Computed values

[PBEsol] Zr₂VCN₂ (space group Immm, orthorhombic) (remark: doubtful: it includes the strain energy of another functional's geometry): heat of formation = -1.31 eV/atom